Calculated properties

* monoclinic HfO₂ (P2₁/c), magnesium replacing hafnium (Mg(Hf)), charge state +1, 1 unpaired electron: HSE06 dNN(Mg–O) 2.02 Å, Mg–O stretching force constant for the nearest O atom 3.6 eV/Å², Mg–O distance to the 2nd nearest O atom 2.03 Å, radial Mg–O force constant kr (2nd closest neighbouring O atom) 2.9 eV/Å², d(Mg–O) for the 3rd nearest O atom 2.04 Å, Mg–O stretching force constant for the 3rd nearest O atom 5.6 eV/Å²